## Zr2Pd3Ag (P4mm)
DFT (r2SCAN) results
number of electrons in occupied 4d states per Zr atom: 2.9
centre of gravity of the occupied Zr 4d states with respect to the Fermi energy: -2.49 eV
number of electrons in occupied 4d states per Pd atom: 9.2
centre of gravity of the occupied Pd 4d states with respect to the Fermi energy: -3.27 eV
number of electrons in occupied 4d states per Ag atom: 9.7
centre of gravity of the occupied Ag 4d states with respect to the Fermi energy: -5.36 eV

## Pd₃CuAl₄ (R3)
DFT (r2SCAN) results
number of electrons in occupied 4d states per Pd atom: 9.3
centre of gravity of the occupied Pd 4d states with respect to the Fermi energy: -4.37 eV
number of electrons in occupied 3d states per Cu atom: 9.7
centre of gravity of the occupied Cu 3d states with respect to the Fermi energy: -3.96 eV
number of electrons in occupied 3p states per Al atom: 2.2
centre of gravity of the occupied Al 3p states with respect to the Fermi energy: -4.36 eV

## MgNiGe₂ (P4/nmm)
DFT (r2SCAN) results
number of electrons in occupied 3d states per Ni atom: 9.0
centre of gravity of the occupied Ni 3d states with respect to the Fermi energy: -2.26 eV
number of electrons in occupied 4s states per Ge atom: 1.5
centre of gravity of the occupied Ge 4s states with respect to the Fermi energy: -8.77 eV
number of electrons in occupied 4p states per Ge atom: 3.1
centre of gravity of the occupied Ge 4p states with respect to the Fermi energy: -3.86 eV

## La6Au2Al (Immm)
DFT (r2SCAN) results
number of electrons in occupied 3p states per Al atom: 2.1
centre of gravity of the occupied Al 3p states with respect to the Fermi energy: -1.38 eV

## Rb₂CuAuBr₆ (I4/mmm)
r²SCAN+rVV10 results
number of electrons in occupied 4p states per Rb atom: 6.0
rubidium 4p band centre (filled states only, valence band top at zero): -10.34 eV
number of electrons in occupied 3d states per Cu atom: 9.6
copper 3d band centre (filled states only, valence band top at zero): -1.86 eV
number of electrons in occupied 5d states per Au atom: 9.3
gold 5d band centre (filled states only, valence band top at zero): -4.14 eV

## hexagonal FeInO₃ (P6₃/mmc)
r²SCAN+U results
number of electrons in occupied 2p states per O atom: 5.0
oxygen 2p band centre (filled states only, valence band top at zero): -2.81 eV

## Bi₃As (Pmm2)
r²SCAN+rVV10 results
number of electrons in occupied 4p states per As atom: 3.5
centre of gravity of the occupied As 4p states with respect to the Fermi energy: -2.63 eV

## langasite-type Sr₃Al₃TaSi₂O₁₄
DFT (r2SCAN) results
number of electrons in occupied 2p states per O atom: 5.2
oxygen 2p band centre (filled states only, valence band top at zero): -2.12 eV

## Pt₂AlSn₄ (R3̄m)
DFT (r2SCAN) results
number of electrons in occupied 5p states per Sn atom: 2.5
centre of gravity of the occupied Sn 5p states with respect to the Fermi energy: -3.75 eV

## potassium scandium double tungstate (KScW₂O₈) (C2/c)
DFT (r2SCAN) results
number of electrons in occupied 3p states per K atom: 6.0
potassium 3p band centre (filled states only, valence band top at zero): -10.79 eV
number of electrons in occupied 3d states per Sc atom: 1.1
scandium 3d band centre (filled states only, valence band top at zero): -2.67 eV
number of electrons in occupied 5d states per W atom: 3.1
tungsten 5d band centre (filled states only, valence band top at zero): -3.95 eV

## C₁₆H₂₂N₂ (P1̄)
r²SCAN+rVV10 results
number of electrons in occupied 2p states per C atom: 2.9
carbon 2p band centre (filled states only, valence band top at zero): -5.20 eV
number of electrons in occupied 1s states per H atom: 0.7
hydrogen 1s band centre (filled states only, valence band top at zero): -5.89 eV
number of electrons in occupied 2p states per N atom: 3.9
nitrogen 2p band centre (filled states only, valence band top at zero): -5.51 eV

## Ca₅P₉ (Fdd2)
DFT (r2SCAN) results
number of electrons in occupied 3p states per P atom: 4.0
centre of gravity of the occupied P 3p states with respect to the Fermi energy: -3.48 eV

## BaSn(IO₃)₆ (R3)
DFT (r2SCAN) results
number of electrons in occupied 5p states per Ba atom: 6.0
barium 5p band centre (filled states only, valence band top at zero): -10.37 eV
number of electrons in occupied 5s states per Sn atom: 0.6
tin 5s band centre (filled states only, valence band top at zero): -7.25 eV
number of electrons in occupied 5p states per Sn atom: 0.9
tin 5p band centre (filled states only, valence band top at zero): -4.78 eV

## CrPt₈Ga₂ (C2/m)
DFT (r2SCAN) results
number of electrons in occupied 3d states per Cr atom: 4.9
centre of gravity of the occupied Cr 3d states with respect to the Fermi energy: -1.95 eV
number of electrons in occupied 5d states per Pt atom: 9.0
centre of gravity of the occupied Pt 5d states with respect to the Fermi energy: -3.43 eV
number of electrons in occupied 4s states per Ga atom: 1.1
centre of gravity of the occupied Ga 4s states with respect to the Fermi energy: -7.83 eV

## MgCd₂TeO₆ (P2₁/c)
DFT (r2SCAN) results
number of electrons in occupied 2p states per O atom: 5.2
oxygen 2p band centre (filled states only, valence band top at zero): -2.28 eV

## Sr₄InN (Cmcm)
r²SCAN+rVV10 results
number of electrons in occupied 5s states per In atom: 1.6
centre of gravity of the occupied In 5s states with respect to the Fermi energy: -4.87 eV
number of electrons in occupied 5p states per In atom: 3.6
centre of gravity of the occupied In 5p states with respect to the Fermi energy: -0.68 eV
number of electrons in occupied 2p states per N atom: 4.9
centre of gravity of the occupied N 2p states with respect to the Fermi energy: -1.83 eV

## Sc₃Al (P6₃/mmc)
DFT (r2SCAN) results
number of electrons in occupied 3d states per Sc atom: 1.9
centre of gravity of the occupied Sc 3d states with respect to the Fermi energy: -1.16 eV
number of electrons in occupied 3p states per Al atom: 2.8
centre of gravity of the occupied Al 3p states with respect to the Fermi energy: -1.89 eV

## Pd6GaAs (P4/mmm)
DFT (r2SCAN) results
number of electrons in occupied 4d states per Pd atom: 9.3
centre of gravity of the occupied Pd 4d states with respect to the Fermi energy: -2.82 eV
number of electrons in occupied 4s states per Ga atom: 1.2
centre of gravity of the occupied Ga 4s states with respect to the Fermi energy: -6.53 eV
number of electrons in occupied 4p states per Ga atom: 1.9
centre of gravity of the occupied Ga 4p states with respect to the Fermi energy: -3.96 eV

## HfZrTiNi₂Pd₂As₄ (Pm)
DFT (r2SCAN) results
number of electrons in occupied 5d states per Hf atom: 3.2
centre of gravity of the occupied Hf 5d states with respect to the Fermi energy: -3.21 eV
number of electrons in occupied 4d states per Zr atom: 3.1
centre of gravity of the occupied Zr 4d states with respect to the Fermi energy: -2.95 eV
number of electrons in occupied 3d states per Ti atom: 2.9
centre of gravity of the occupied Ti 3d states with respect to the Fermi energy: -2.33 eV

## BaSrEuBiO₆ (P1̄)
DFT (r2SCAN) results
number of electrons in occupied 6s states per Bi atom: 1.0
bismuth 6s band centre (filled states only, valence band top at zero): -8.83 eV
number of electrons in occupied 6p states per Bi atom: 1.1
bismuth 6p band centre (filled states only, valence band top at zero): -4.21 eV
number of electrons in occupied 2p states per O atom: 5.1
oxygen 2p band centre (filled states only, valence band top at zero): -2.11 eV

## K₂NaInH₆ (Fm3̄m)
DFT (r2SCAN) results
number of electrons in occupied 3p states per K atom: 6.0
potassium 3p band centre (filled states only, valence band top at zero): -13.76 eV
number of electrons in occupied 5s states per In atom: 0.9
indium 5s band centre (filled states only, valence band top at zero): -6.43 eV
number of electrons in occupied 5p states per In atom: 2.1
indium 5p band centre (filled states only, valence band top at zero): -3.03 eV

## UOSeBr (R3m)
r²SCAN+rVV10 results
number of electrons in occupied 6d states per U atom: 1.9
uranium 6d band centre (filled states only, valence band top at zero): -3.93 eV
number of electrons in occupied 5f states per U atom: 2.7
uranium 5f band centre (filled states only, valence band top at zero): -1.34 eV
number of electrons in occupied 2p states per O atom: 4.5
oxygen 2p band centre (filled states only, valence band top at zero): -4.52 eV

## Ni₂Cu₈Zn (C2/m)
DFT (r2SCAN) results
number of electrons in occupied 3d states per Ni atom: 9.0
centre of gravity of the occupied Ni 3d states with respect to the Fermi energy: -1.46 eV
number of electrons in occupied 3d states per Cu atom: 9.8
centre of gravity of the occupied Cu 3d states with respect to the Fermi energy: -3.09 eV
number of electrons in occupied 3d states per Zn atom: 10
centre of gravity of the occupied Zn 3d states with respect to the Fermi energy: -7.59 eV

## PuZrN₂Te (P2₁/m)
DFT (r2SCAN) results
number of electrons in occupied 2p states per N atom: 3.9
centre of gravity of the occupied N 2p states with respect to the Fermi energy: -3.51 eV
number of electrons in occupied 5s states per Te atom: 1.7
centre of gravity of the occupied Te 5s states with respect to the Fermi energy: -10.98 eV
number of electrons in occupied 5p states per Te atom: 4.5
centre of gravity of the occupied Te 5p states with respect to the Fermi energy: -2.46 eV